Computed values

1. (100) CoPd surface (C2/m, no. 12), 13.1 Å film: PBE mean distance to the nearest neighbour 2.515 Å, distance between the film's outermost nuclei 11.01 Å, shortest distance between two atoms 2.409 Å
2. (11-20) ScInO3 surface (R3c, no. 161), 10.8 Å film: r2SCAN mean distance to the nearest neighbour 2.057 Å, distance between the film's outermost nuclei 10.09 Å, shortest distance between two atoms 1.920 Å
3. Hf6CN5 (C2/m), (100) surface, 20.3 Å film: r2SCAN mean distance to the nearest neighbour 2.219 Å, distance between the film's outermost nuclei 18.25 Å, shortest distance between two atoms 2.105 Å
4. CoCuAl2, (110) film, about 10 Å thick, with Sn for the outermost Al: PBEsol mean distance to the nearest neighbour 2.461 Å, height between the outermost atoms 9.076 Å, distance from a replaced site to the nearest atom of the rest of the film 2.554 Å